Calculated properties

When Fe5AlSi4 [Immm] is calculated with r2SCAN meta-GGA, the calculated band gap is 0.00 eV.
When CsIrGe [I4/mmm] is calculated with r2SCAN meta-GGA, the volume is 37.6 Å³ per atom.
When Pa3Bi [I4/mmm] is calculated with r2SCAN+rVV10, the volume is 24.9 Å³ per atom.
We ran rev-vdW-DF2 on a (130)-oriented Cu2HfBr6 surface [C2/m] and found that its surface energy is 0.14 J/m².
When RbLiZnO2 [I-4m2] is calculated with HSE06 hybrid DFT, the calculated least direct gap is 4.03 eV.
We ran r2SCAN+rVV10 on Y2MgOs [Fm-3m] and found that its volume is 21.9 Å³ per atom.
When CsI2Br [Pnma] is calculated with r2SCAN+rVV10, the magnetic moment is 0.00 μB per atom.
When CsInF4 [Cmcm] is calculated with HSE06 hybrid DFT, the calculated band gap is 6.78 eV.